We ran optB88-vdW//rev-vdW-DF2 on the reaction Cu(hfac)2* → Cu(hfac)* + hfac* on Al-terminated θ-CuAl2(001) precovered with 2.7 CH3 per nm² (1.83 nm² cell, hfac: hexafluoroacetylacetonate) (remark: the same calculation in rev-vdW-DF2 missed its lab check on clean surfaces' barriers; the saddle has no imaginary mode on a rigid slab; the surface itself rearranges) and found that its saddle-point energy with respect to the gaseous reactant is -6.53 eV and its ETS(covered) − ETS(clean), both relative to the gas phase is -0.22 eV.
We ran optB88-vdW//rev-vdW-DF2 on the surface reaction MoO2Cl2_ads → MoOCl2_ads + O_ads on Mo(110) with 5.3 × 10¹⁴ cm⁻² of preadsorbed Cl (cell cross-section 1.12 nm^2) (remark: the same calculation in rev-vdW-DF2 missed its lab check on clean surfaces' barriers; the layer rearranges into a higher form than its reference, and a lower one may exist) and found that its saddle-point energy with respect to the gaseous reactant is -3.38 eV and its ETS(covered) − ETS(clean), both relative to the gas phase is 1.34 eV.
When the reaction O2* → 2 O* on Ir(111) precovered with 1.9 (MeCp) per nm² (1.61 nm² cell) is calculated with optB88-vdW//rev-vdW-DF2 (remark: the same calculation in rev-vdW-DF2 missed its lab check on clean surfaces' barriers; any barrier to entering the layer is left out), the saddle-point energy with respect to the gaseous reactant is -1.74 eV.
When the surface reaction Si2H6_ads → SiH3SiH2_ads + H_ads on Rh(111) with 6.0 × 10¹⁴ cm⁻² of preadsorbed Cl (cell cross-section 1.01 nm^2) is calculated with rev-vdW-DF2 (remark: this method missed its lab check on clean surfaces' barriers; the saddle has no imaginary mode on a rigid slab; the saddle is mainly another motion than the bond's breaking), the saddle-point energy with respect to the gaseous reactant is -0.30 eV.
When the SiI4* → SiI3* + I* step on the Si-terminated RhSi(011) slab (MnP prototype, axes b < a < c) is calculated with rev-vdW-DF2 (remark: this method missed its lab check; it probably has a faster way to split; a reactant or product has no intact minimum), the saddle-point energy with respect to the gaseous reactant is -1.06 eV.
We ran RPBE//rev-vdW-DF2 on RuO4(ads) → RuO3(ads) + O(ads) on Ru(0001) at a CO precoverage of 5.9 nm⁻² (cell cross-section 1.02 nm^2) and found that its saddle-point energy with respect to the gaseous reactant is -1.33 eV.
When the reaction SiBr3I* → SiBr3* + I* on Si-terminated tetragonal WSi2(112) is calculated with rev-vdW-DF2 (remark: this method missed its lab check), the saddle-point energy with respect to the gaseous reactant is -0.77 eV.
When O loss from MoO2Cl2* to give MoOCl2* and O* on the Si-terminated (112) facet of tetragonal-phase MoSi2 already carrying 4.8 Cl adatoms per nm² (cell cross-section 1.24 nm^2) is calculated with RPBE//rev-vdW-DF2 (remark: the saddle has no imaginary mode on a rigid slab; the surface itself rearranges; the layer rearranges into a higher form than its reference, and a lower one may exist), the saddle-point energy with respect to the gaseous reactant is 0.62 eV and the ETS(covered) − ETS(clean), both relative to the gas phase is 1.50 eV.
When the surface step Al(Me-amd)I2* → AlI2* + Me-amd* on the Al/Ir-terminated IrAl(110) surface (Me-amd: N,N'-dimethylacetamidinate) is calculated with optB88-vdW//rev-vdW-DF2 (remark: the same calculation in rev-vdW-DF2 missed its lab check; the top lies below the separated reactants or products), the saddle-point energy with respect to the gaseous reactant is -2.31 eV.
We ran RPBE//rev-vdW-DF2 on the elementary step cyclo[C(CH2CH3)(SiH3)CHCHCHCH]* → C5H4Et* + SiH3* on the silicon-terminated NiSi2(111) surface and found that its saddle-point energy with respect to the gaseous reactant is 1.13 eV.
We ran RPBE//rev-vdW-DF2 on the reaction Co(acac)3* → Co(acac)2* + acac* on Si-terminated CoSi2(111) (acac: acetylacetonate) (remark: DFT didn't follow the whole path) and found that its saddle-point energy with respect to the gaseous reactant is 1.59 eV.
We ran optB88-vdW//rev-vdW-DF2 on AlF2I* dissociation to AlF2* + I* on the NiAl(110) surface exposing both Al and Ni (remark: the same calculation in rev-vdW-DF2 missed its lab check) and found that its saddle-point energy with respect to the gaseous reactant is -1.91 eV.